When hexagonal Ta5Ge3B (P63/mcm, #193) is calculated with r²SCAN+rVV10, the mean surface energy of the equilibrium morphology is 2.39 J m-2, the surface area fraction of the dominant form on the equilibrium crystal shape is 36 %, the flatness of the Wulff polyhedron is 1, the Wulff shape elongation is 1.03, the particle sphericity from the Wulff construction is 0.97 and the formation energy of a 5 nm nanoparticle is -0.245 eV/atom.
We ran r²SCAN+rVV10 on orthorhombic Mg2HgS3 (Cmc21, #36) and found that its mean surface energy of the equilibrium morphology is 0.62 J m-2, its flatness of the Wulff polyhedron is 1.01 and its formation energy of a 5 nm nanoparticle is -1.041 eV/atom.
We ran r²SCAN on MgV4O10 (P21/m) and found that its mean surface energy of the equilibrium morphology is 0.53 J m-2, its surface area fraction of the dominant form on the equilibrium crystal shape is 51 % and its formation energy of a 5 nm nanoparticle is -2.546 eV/atom.
When tetragonal Fe3Pd4 (I4/mmm, #139) is calculated with r²SCAN, the mean surface energy of the equilibrium morphology is 1.733 J m-2, the surface area fraction of the dominant form on the equilibrium crystal shape is 37 %, the flatness of the Wulff polyhedron is 1.22, the Wulff shape elongation is 1, the particle sphericity from the Wulff construction is 0.95 and the formation energy of a 5 nm nanoparticle is 0.056 eV/atom.
We ran r²SCAN on tetragonal SrTi2Bi2O (P4/mmm, #123) and found that its mean surface energy of the equilibrium morphology is 0.64 J m-2, its surface area fraction of the dominant form on the equilibrium crystal shape is 43 %, its flatness of the Wulff polyhedron is 1.55, its Wulff shape elongation is 1, its particle sphericity from the Wulff construction is 0.91 and its formation energy of a 5 nm nanoparticle is -1.235 eV/atom.
When eta-Hf3N2 (R-3m, #166) (face: (1 2 14)) is calculated with r²SCAN, the mean surface energy of the equilibrium morphology is 1.88 J m-2, the surface area fraction of the dominant form on the equilibrium crystal shape is 88.7 %, the flatness of the Wulff polyhedron is 1, the Wulff shape elongation is 1.12, the particle sphericity from the Wulff construction is 0.84 and the formation energy of a 5 nm nanoparticle is -1.376 eV/atom.
When TiNb2C2 (R-3m) is calculated with r²SCAN, the mean surface energy of the equilibrium morphology is 2.354 J m-2, the surface area fraction of the dominant form on the equilibrium crystal shape is 74 %, the flatness of the Wulff polyhedron is 1.03, the Wulff shape elongation is 1, the particle sphericity from the Wulff construction is 0.86 and the formation energy of a 5 nm nanoparticle is -0.513 eV/atom.
When rhombohedral Zr3C2 (R-3m, #166) is calculated with GGA-PBEsol, the mean surface energy of the equilibrium morphology is 1.92 J m-2, the surface area fraction of the dominant form on the equilibrium crystal shape is 39 %, the flatness of the Wulff polyhedron is 1.454, the Wulff shape elongation is 1, the particle sphericity from the Wulff construction is 0.87 and the formation energy of a 5 nm nanoparticle is -0.538 eV/atom.
We ran r²SCAN on monoclinic Ti6CN (C2, #5) and found that its mean surface energy of the equilibrium morphology is 1.933 J m-2, its surface area fraction of the dominant form on the equilibrium crystal shape is 51 %, its flatness of the Wulff polyhedron is 1.06, its Wulff shape elongation is 1.01, its particle sphericity from the Wulff construction is 0.88 and its formation energy of a 5 nm nanoparticle is -0.499 eV/atom.
We ran r²SCAN+rVV10 on cubic HgIn4Te3 (P-43m, #215) and found that its mean surface energy of the equilibrium morphology is 0.326 J m-2, its flatness of the Wulff polyhedron is 1, its Wulff shape elongation is 1, its particle sphericity from the Wulff construction is 0.93 and its formation energy of a 5 nm nanoparticle is -0.111 eV/atom.
We ran r²SCAN on CuRuO4 (Cmmm) (remark: with most of the surface rearranged) and found that its mean surface energy of the equilibrium morphology is 0.685 J m-2, its surface area fraction of the dominant form on the equilibrium crystal shape is 67 %, its flatness of the Wulff polyhedron is 1.24, its Wulff shape elongation is 1.09, its particle sphericity from the Wulff construction is 0.89 and its formation energy of a 5 nm nanoparticle is -0.800 eV/atom.
We ran r²SCAN+rVV10 on orthorhombic Ni2BiS (Fmm2, #42) (remark: with most of the surface rearranged) and found that its mean surface energy of the equilibrium morphology is 0.68 J m-2, its surface area fraction of the dominant form on the equilibrium crystal shape is 25 %, its flatness of the Wulff polyhedron is 1.132, its Wulff shape elongation is 1.01, its particle sphericity from the Wulff construction is 0.93 and its formation energy of a 5 nm nanoparticle is -0.143 eV/atom.